First-principles data

## orthorhombic HfSn3O8 (space group Cmmm), -1.5% biaxial strain in the (100) plane
GGA-PBEsol results
lowest zone-center optical phonon frequency (negative if imaginary): 88.49 cm⁻¹
average ε∞: 4.427
orientationally averaged refractive index in the long-wavelength limit: 2.104

## hexagonal V4AuAlC2 (space group P-6m2)
MACE-MPA-0 (machine-learned potential) results
lowest zone-center optical phonon frequency (negative if imaginary): 62.18 cm⁻¹

## orthorhombic TiMoFe (space group Imma)
SevenNet-0 (machine-learned potential) results
lowest zone-center optical phonon frequency (negative if imaginary): -38.87 cm⁻¹

## monoclinic In2Ga2SSe5 (space group Cm)
PET-MAD-S 1.6+D3(BJ) (machine-learned potential) results
lowest zone-center optical phonon frequency (negative if imaginary): -67.51 cm⁻¹

## orthorhombic Si4Ge3Sn (space group Pmm2), +4.5% biaxial strain in the (010) plane, other dimensions held
GFN1-xTB (tight binding) results
lowest zone-center optical phonon frequency (negative if imaginary): 58.20 cm⁻¹

## BaCu2S2 (space group I4/mmm)
GGA-PBEsol results
lowest zone-center optical phonon frequency (negative if imaginary): 75.84 cm⁻¹

## HfTiBr6 (space group Fm-3m)
SevenNet-l3i5 (machine-learned potential) results
remark: not the ground state
lowest zone-center optical phonon frequency (negative if imaginary): -28.80 cm⁻¹

## tetragonal AuNiP (space group P4/nmm)
MACE-MPA-0 (machine-learned potential) results
lowest zone-center optical phonon frequency (negative if imaginary): 39.86 cm⁻¹

## cubic BaAlBr6 (space group Fm-3m)
AM05 results
lowest zone-center optical phonon frequency (negative if imaginary): -25.12 cm⁻¹

## LuNiP2 (space group P4/nmm)
GGA-PBEsol results
lowest zone-center optical phonon frequency (negative if imaginary): 45.47 cm⁻¹

## TlSe-type thallium indium sulfide
GGA-PBEsol results
lowest zone-center optical phonon frequency (negative if imaginary): 13.07 cm⁻¹

## rhombohedral MgScS2 (space group R-3m)
GGA-PBEsol results
lowest zone-center optical phonon frequency (negative if imaginary): 207.2 cm⁻¹

## orthorhombic Pd2Sn (space group Cmc21)
MACE-MPA-0 (machine-learned potential) results
lowest zone-center optical phonon frequency (negative if imaginary): 51.51 cm⁻¹

## orthorhombic MoW2Ge (space group Ama2)
PET-OMat-S (machine-learned potential) results
lowest zone-center optical phonon frequency (negative if imaginary): 99.16 cm⁻¹

## tetragonal Sr2IrCoSi2 (space group P-4m2)
SevenNet-0 (machine-learned potential) results
remark: doubtful: it relaxed to a cell whose proportions differ from the given one's by over 8%
lowest zone-center optical phonon frequency (negative if imaginary): 77.87 cm⁻¹

## rhombohedral C4Cl3CoO4Sn (space group R3)
HSE06+D3 results
lowest zone-center optical phonon frequency (negative if imaginary): 46.55 cm⁻¹